Computed values

(110) Ra2YMoO6 surface (space group Fm-3m), 8.9 Å film | DFT (r2SCAN) | average nearest-neighbor distance: 2.154 angstrom | slab thickness between the outermost nuclei: 8.461 angstrom | shortest nearest-neighbor distance: 1.779 angstrom
HfZr2S3Se3 (space group R3) | r2SCAN+D3(BJ) | m_e*: 0.61 m_e